Calculated properties

Calculations on monoclinic C2Hf8N3 (C2/m, monoclinic) with DFT-PBEsol yield an atomic volume of 14.3 Å^3/atom.
Calculations on a neutral Te antisite on the Se site in rhombohedral KScSeTe (R3m, rhombohedral) (28-site supercell) with DFT-HSE06 yield a calculated largest Eg near the Fermi energy of 1.657 eV and a calculated E_LUMO − E_HOMO of 1.657 eV.
With r2SCAN+SOC, we obtain for the (11-20) facet of rhombohedral Au4InMgSc2 (R-3m, rhombohedral) (9.4 Å slab) an electronic DOS in a window of about ±0.2 eV centered on the Fermi energy of 0.581 states/eV per atom.
Calculations on a slab cut parallel to the (001) plane of Au2Cu (≈11 Å thick, Au → Ag substitution at the outermost Au sites) with DFT-PBEsol yield a vacuum work function of 4.50 eV.
With DFT-PBEsol, we obtain for trigonal Au11Ga9Sb9Zn (P31m, trigonal) an electronic DOS in a window of about ±0.4 eV centered on the Fermi energy of 0.364 states/eV per atom.
With WC, we obtain for Au4Al (I4/m) an electronic DOS in a window of about ±0.4 eV centered on the Fermi energy of 0.274 states/eV per atom.
Calculations on monoclinic N3OTi8 (C2/m, monoclinic) with DFT-HSE06 yield an electronic DOS in a window of about ±0.4 eV centered on the Fermi energy of 0.486 states/eV per atom.
Calculations on Pb on the Al site in rhombohedral AlAu4MgZn2 (R-3m, rhombohedral) (site fraction 1/4) with MACE-MPA-0 (machine-learned potential) yield a substitution energy of 1.41 eV.
Calculations on Cl on the O site (site 1 of 7) in α-Cr2Na2O7 (P-1, triclinic) (site fraction 1/28) with PBEsol+DMFT yield a largest paramagnetic-state d-shell local moment at long times of 0.931 μ_B and a maximum instantaneous local moment of a d shell of 1.792 μ_B.
With DFT-HSE06, we obtain for the (001) facet of monoclinic FeSc4Te (C2/c, monoclinic) (10.1 Å slab) an electronic DOS in a window of about ±0.2 eV centered on the Fermi energy of 0.632 states/eV per atom.
Calculations on a neutral Pt vacancy (site 3 of 3) in orthorhombic Cu6NiPt5 (Immm, orthorhombic) (36-site supercell) with DFT-PBEsol yield an electronic DOS in a window of about ±0.4 eV centered on the Fermi energy of 1.181 states/eV per atom.
With DFT-r2SCAN, we obtain for the (100) facet of tetragonal AgTi3 (P4/nmm, tetragonal) (8.6 Å slab) an electronic DOS in a window of about ±0.2 eV centered on the Fermi energy of 1.005 states/eV per atom.
Calculations on Pb on the In site in orthorhombic Au4BiIn (Cmcm, orthorhombic) (12.5% Pb doping) with DFT-r2SCAN (remark: doubtful) yield an electronic DOS in a window of about ±0.4 eV centered on the Fermi energy of 0.329 states/eV per atom.
With DFT-PBEsol, we obtain for Ti substituting for V in BaV2P4O14 (P-1) (1 in 4) a total magnetic moment per cell of 7 μ_B and a maximum local spin moment of 1.765 μ_B.
Calculations on monoclinic ScTa4V7 (P2/m, monoclinic) (widely separated impurity pair) with DFT-PBEsol (remark: doubtful: the average over energy may be far from the value at the Fermi level itself, and can even change the other way) yield an electronic DOS in a window of about ±0.4 eV centered on the Fermi energy of 1.320 states/eV per atom.
With AM05, we obtain for W on the Ti site (site 1 of 2) in gamma-O5Ti3 (C2/c, monoclinic) (16.7% W doping) an electronic DOS in a window of about ±0.4 eV centered on the Fermi energy of 0.468 states/eV per atom.